Calculated properties

Task: estimate the r2SCAN+U result for the (111) surface of PbCo2(HPO3)3 (space group Cm) (ending in O over H, P (out of PO2), 2 O, Co, 2 O, P and H and, on the other side, ending in O over P, 2 O (out of PO2), H and Pb).
Answer: average surface formation energy 0.57 J m⁻² and mean direction-averaged surface stress (tensile positive) 0.2 N/m

Q: What does r2SCAN give for NdPd2Si2(001) surface (space group I4/mmm) (Nd-terminated, with Si beneath and, on the other side, Si-terminated, with 2 Pd beneath)?
A: The average surface formation energy is 1.66 J m⁻² and the mean direction-averaged surface stress (tensile positive) is 0.4 N/m.